Calculated properties

formula & space group & system & method & remark & result \\
\hline
trigonal V$_2$OF$_5$ & No. 145 & - & r²SCAN & - & net magnetic moment μ 0.38 Bohr magnetons per atom \\
monoclinic YSc$_2$Ga$_3$N$_6$ & No. 8 & on the lattice of YSc2In3N6 & GGA-PBEsol & - & mean nearest-neighbour (NN) spacing 2.069 Å; ⟨d⟩ from the Ga site to its 6 NNs 2.311 Å \\
monoclinic HfNb$_2$MoN$_4$ & No. 8 & +0.75% uniaxial strain along [001] & GGA-PBE & - & longest Mo bond length in the first coordination shell 2.195 Å; ⟨ε$_⊥$⟩ -0.193 % \\
monoclinic Li$_4$TiNi$_3$O$_8$ & No. 12 & - & r²SCAN & - & net magnetic moment μ 0.25 Bohr magnetons per atom \\
Al7PAs6 & R3 & - & GFN1-xTB (tight binding) & - & elastic stiffness constant C$_{44}$ 25.70 GPa; Poisson's ratio (Hill) 0.312; calculated Vickers hardness (empirical relation) 4.420 GPa; longitudinal sound velocity v$_l$ (polycrystalline) 5.398 km/s; v$_t$ (polycrystal) 2.822 km/s; Debye temperature from elastic constants 337.5 K \\
NbGe & Fm-3m & - & PET-MAD-S 1.6 (machine-learned potential) & - & volume per atom 18.0 Å^3/atom \\
monoclinic Ag$_5$Cl$_4$Br & No. 12 & +1.5% biaxial strain in the (001) plane & MACE-MPA-0 (machine-learned potential) & - & elastic strain energy 0.833 meV/atom; ⟨σ$_∥$⟩ (tension positive) 0.383 GPa \\
tetragonal ZrGeO$_4$ & No. 123 & - & PW91 & - & theoretical bandgap 0.00 eV \\
tetragonal Zr$_3$GeO$_8$ & No. 121 & -0.5% uniaxial strain along [100] & SevenNet-l3i5+D3(BJ) (machine-learned potential) & - & elastic strain energy 0.203 meV/atom; applied uniaxial stress (σ > 0 for tension) -1.082 GPa \\
3R-MoTe$_2$ & - & - & rVV10 & - & frequency of the lowest Γ-point optical mode (negative values denote imaginary frequencies) 111.9 cm-1 \\
rhombohedral ZrW$_3$TiC$_5$ & No. 160 & +1.2% biaxial strain in the (0001) plane & GGA-PBEsol & - & volume per atom 10.8 Å^3/atom \\
BaLaFeTiO6 & F-43m & - & MACE-MPA-0 (machine-learned potential) & - & volume per atom 12.8 Å^3/atom \\
hexagonal Co$_6$AgNi & No. 187 & - & DFT-LDA & doubtful: it includes the strain energy of another functional's geometry & E$_f$ 0.19 eV per atom \\
W2MoReS8 & P3m1 & -0.8% biaxial strain in the (11-20) plane & GFN1-xTB (tight binding) & doubtful: it relaxed to a cell whose proportions differ from the given one's by over 8% & mean density of states in a window of roughly ±0.4 eV centred on E$_F$ 0.216 states/eV per atom; elastic strain energy 0.791 meV/atom; ⟨σ$_∥$⟩ (tension positive) -0.932 GPa \\
monoclinic YScAl$_2$O$_6$ & No. 14 & at 7.5 GPa & r²SCAN & - & theoretical bandgap 4.23 eV \\
trigonal ZnSiN$_2$ & No. 156 & - & revPBE+D3(BJ) & - & volume per atom 10.4 Å^3/atom \\
tetragonal RuCu$_2$Al$_6$ & No. 139 & - & r²SCAN & doubtful: it includes the strain energy of another functional's geometry & E$_f$ -0.25 eV per atom \\
monoclinic Al$_2$PAs & No. 8 & - & PW91 & - & E$_f$ -0.60 eV per atom \\
WTiO4 & Cmmm & +4.5% shear strain between [010] and [100] & rVV10 & - & mean density of states in a window of roughly ±0.2 eV centred on E$_F$ 0.595 states/eV per atom \\
In3GaH12 & R-3m & - & SevenNet-0 (machine-learned potential) & - & volume per atom 15.2 Å^3/atom \\
trigonal Sn$_2$S$_3$Se & No. 156 & +2% biaxial strain in the (0001) plane & SevenNet-0+D3(BJ) (machine-learned potential) & - & elastic strain energy 6.382 meV/atom; ⟨σ$_∥$⟩ (tension positive) 2.199 GPa \\
monoclinic YGa$_2$Al$_2$N$_5$ & No. 8 & - & GGA-PBE & - & volume per atom 10.5 Å^3/atom \\
trigonal Ga$_2$AlAs$_3$ & No. 156 & +0.8% biaxial strain in the (0001) plane & GGA-PBEsol & - & volume per atom 23.3 Å^3/atom \\
monoclinic Al$_6$Te$_2$Se$_3$S & No. 8 & - & r2SCAN+rVV10 & - & reciprocal of the direction-averaged inverse hole effective mass 0.507 mₑ \\